Computed values

compound, functional, remark, calculated gap without tail states [eV]
glassy Se0.68Ge0.32, DFT-HSE06, a learned potential made the glass, 2.295
glassy S0.65Si0.18Ge0.17, DFT-HSE06, a learned potential made the glass, 3.264
amorphous As44Ge11Te45, DFT-HSE06, a learned potential made the glass, 1.423
amorphous Ge17Sb5Te61.6Se16.4, DFT-HSE06, a learned potential made the glass, 1.400
glassy Te0.73Sb0.21Ga0.06, DFT-HSE06, a learned potential made the glass, 1.202
glassy Te0.65Ge0.18Si0.17, DFT-HSE06, a learned potential made the glass, 1.414
glassy Se0.65Ge0.18Si0.17, DFT-HSE06, a learned potential made the glass, 2.502
amorphous Si16Ga13Te56.1Se14.9, DFT-HSE06, a learned potential made the glass, 1.690
glassy Te0.57Sb0.23Ge0.1Si0.1, r2SCAN+D3, a learned potential made the glass, 1.100
glassy Te0.486As0.4S0.114, DFT-HSE06, a learned potential made the glass, 1.475
glassy As0.38Se0.284Ge0.22Te0.116, DFT-HSE06, a learned potential made the glass, 1.669
glassy Te0.68Ge0.15Si0.12Ga0.05, DFT-HSE06, a learned potential made the glass, 1.339